We ran HSE06 on Mn on the Ta site (Mn(Ta)) in ferroelectric LiO₃Ta [R3c] (remark: a charge may not be stable; a further charge may be stable; this method missed its lab check) and found that its lowest stable charge state is -3 e. When the reaction Rh(EtCp)(cod)* → Rh(cyclo[CCH2CH2CHCHCH2CH2CH])(EtCp)* + H* on Rh(100) (cod: 1,5-cyclooctadiene) is calculated with harmonic transition-state theory on optB88-vdW//rev-vdW-DF2 (remark: the same calculation in rev-vdW-DF2 missed its lab check on barriers; the path may rise further; only an estimate, as no saddle converged; further bonds break past the saddle), the log10 of the probability of reaction per surface impingement from the gas at 300 °C is 0.0.